Simulation summary

Compound & Symmetry & Method & Remark & Reciprocal of the direction-averaged inverse hole effective mass [m_e] \\
\hline
MgPbC$_2$O$_6$ & R-3, #148 & DFT-PBEsol & doubtful & 2.586 \\